Li2AcBS4 [I-42m], La substituting for Ac, 1 in 4
functional: r2SCAN
lattice constant a: 6.346 angstrom
length of lattice vector c: 7.444 angstrom
average nearest-neighbor distance at the 8-coordinate dopant site: 3.042 angstrom
atomic volume change ΔΩ/Ω_0: -1.281 %

Ag3AuSe2 [R32], Zn substituting for Au, 1 in 4
functional: r2SCAN
lattice constant a: 7.349 angstrom
length of lattice vector c: 8.545 angstrom
average nearest-neighbor distance at the 2-coordinate dopant site: 2.430 angstrom
atomic volume change ΔΩ/Ω_0: -0.395 %

MgTl2SnS4 [I-42m]
functional: r2SCAN
lattice constant a: 7.910 angstrom
length of lattice vector c: 6.567 angstrom

SnGe2N4 [I-42d]
functional: r2SCAN
lattice constant a: 7.016 angstrom
length of lattice vector c: 7.059 angstrom

GeS4Se6Sn4 [P3m1], silicon dopant on a tin site (site 2 of 4), substitution level 1/12
functional: r2SCAN+D3(BJ)
lattice constant a: 3.692 angstrom
length of lattice vector c: 30.44 angstrom
average nearest-neighbor distance at the 6-coordinate dopant site: 2.491 angstrom
atomic volume change ΔΩ/Ω_0: -1.237 %

Al2As4In3Sb [C2], magnesium dopant on an aluminum site (next to 4 As), substitution level 1/6
functional: r2SCAN
lattice constant a: 6.018 angstrom
b-axis lattice constant: 30.43 angstrom
length of lattice vector c: 4.226 angstrom
average nearest-neighbor distance at the 4-coordinate dopant site: 2.615 angstrom
atomic volume change ΔΩ/Ω_0: 0.992 %

Al3FeLa3Si2 [P31m], arsenic dopant on a silicon site, substitution level 1/6
functional: r2SCAN
lattice constant a: 7.188 angstrom
length of lattice vector c: 4.380 angstrom
average nearest-neighbor distance at the 9-coordinate dopant site: 3.070 angstrom
atomic volume change ΔΩ/Ω_0: 0.528 %

Ti3WSi8 [C222], In substituting for Si (next to 9 Si, 4 Ti and 1 W), 1 in 16
functional: r2SCAN
lattice constant a: 8.269 angstrom
b-axis lattice constant: 8.592 angstrom
length of lattice vector c: 4.791 angstrom
average nearest-neighbor distance at the 14-coordinate dopant site: 2.873 angstrom
atomic volume change ΔΩ/Ω_0: 3.154 %